| Crystal | Symmetry | System | Theory | Result |
|---|---|---|---|---|
| antiperovskite NSbSr3 | Pm-3m | - | r²SCAN | average volume per atom 28.0 A^3/atom |
| Al4Ga2Sr | Cmmm | - | PET-OMAD-S (machine-learned potential) | bulk elastic modulus 58 GPa |
| Al6AsNP4 | P3m1 | - | r²SCAN | electron effective mass m* 0.28 m₀ |
| LaY3 | P-6m2 | - | r²SCAN | D_calc 4.855 g/cc; mean NN distance 3.573 angstrom; lattice parameter a 3.719 angstrom; c lattice constant 11.59 angstrom; mean Y-site bond distance (CN = 12) 3.651 angstrom |
| AlAu2CaS4 | I-42m | - | HSE06 | density of states N(E) averaged over approximately EF ± 0.2 eV 0.234 states/eV per atom |
| GeSi5Sn6 | Cm | - | MACE-MPA-0 (machine-learned potential) | G_VRH 23.30 GPa; E_VRH 61.92 GPa; maximum phonon frequency at Γ (simulation cell) 375.8 cm-1; mixing energy relative to SnGe and SnSi in the Imm2 structure 7.069 meV atom⁻¹; Poisson's ratio (Voigt–Reuss–Hill average) 0.329; theoretical Vickers hardness (Hv, empirical model) 3.518 GPa |
| BaS3Sr2 | P-3m1 | - | HSE06 | average volume per atom 29.2 A^3/atom |
| AlIr3Pb2 | P4/mmm | - | PET-OMAD-S (machine-learned potential) | bulk elastic modulus 165 GPa |
| Cu6GaGe | P-6m2 | keeping the Cu6SnGe lattice | LDA | density of states N(E) averaged over approximately EF ± 0.2 eV 0.319 states/eV per atom |
| ThCr2Si2-type Co2Si2Sr | - | - | PBEsol | ρλ product along [001] 15.28 10⁻¹⁶ Ω m² |
| AgAuHf8Rh2 | I4/mmm | - | LDA | ΔHf -0.47 eV/atom |
| K2NiF4-type F4MgRb2 | - | - | r²SCAN | average volume per atom 16.2 A^3/atom |
| AlGaIn4N6 | Pm | uniaxial strain ∥ [100]: +2% | DD-r2SCANH | calculated smallest valence-to-conduction band gap at the same k-point 1.348 eV |
| Ce2Co2Ge3Si3 | C2 | - | r²SCAN | ΔHf -0.58 eV/atom |
| ordered Sn0.5Si0.5O2 | P2/c | - | PBEsol | Debye temperature from elastic constants 704.7 K |
| Au7Cu | Fm-3m | - | PBEsol | ΔHf 0.00 eV/atom |